According to scalar-relativistic ωB97M-V, a single gas-phase pair of neutral Y and Bi atoms (lowest state found, E(AB) − E(A) − E(B)) (remark: not checked against measurements) has an interaction energy (0.8 Å apart) of 749.0 eV, an interaction energy (0.9 Å apart) of 465.2 eV and an interaction energy (1 Å apart) of 298.8 eV.
At the r2SCAN level, an O atom (bonded to 1 In and 2 Ga; 3.73 Å from the defect) at an O vacancy holding one H (charge -1; as H on metal; the missing O was bonded to 1 In and 2 Zn; nearest metals In at 1.7 Å, Zn at 1.8 Å, Zn at 1.9 Å, Zn at 2.5 Å and Zn at 3.2 Å) in InGaZnO$_{4}$ in a low-density amorphous state at 5.24 g/cm³ (remark: not checked against measurements; a learned potential made the glass; metals trap two of the electrons, and in HSE06 such forms are almost never as stable as charge +1; without the cell's charged background, about 0.2 eV higher per unit of positive charge; with the core hole its sign may differ) shows an initial-state O 1s binding-energy shift (relative to its element's mean in the defect-free film) of -0.09 eV and an initial-state O 1s binding-energy shift (relative to the same atom without the defect) of 0.00 eV.
At the r2SCAN+rVV10 level, wurtzite GaN alloyed with Ca and Hf at 25% and 25% of the cation sites, respectively (zero stress, one Ga$_{24}$Ca$_{12}$Hf$_{12}$N$_{48}$ special quasirandom structure (SQS), single-domain) shows a clamped-ion piezoelectric constant e33 of -0.70 C/m², an internal-strain part of the piezoelectric constant e33 of 2.69 C/m² and a clamped-ion elastic constant C33 of 318 GPa.
At the ωB97M-V//ωB97X-D3(BJ) level, gaseous Zr(MeCp)2Me (name: methylbis(methylcyclopentadienyl)zirconium) (remark: a ground state's spin is unsure) shows a Zr 4d share of the extra electron's orbital in the relaxed anion of 63 %, a C 2p share of the extra electron's orbital in the relaxed anion of 24 %, a Zr 5s share of the extra electron's orbital in the relaxed anion of 10 % and a root-mean-square radius of the extra electron's orbital in the relaxed anion of 2.1 Å.